Computed values

[PBEsol] InAlPAs (space group Pmm2), -1.5% biaxial strain parallel to (001), zero out-of-plane strain: average nearest-neighbor distance ⟨dNN⟩ = 2.424 Å, d_min(Al–first shell) = 2.373 Å, longest Al bond length in the first coordination shell = 2.433 Å
[r2SCAN] RhPtCu2 (space group P4/mmm): V/N = 13.1 Å³/atom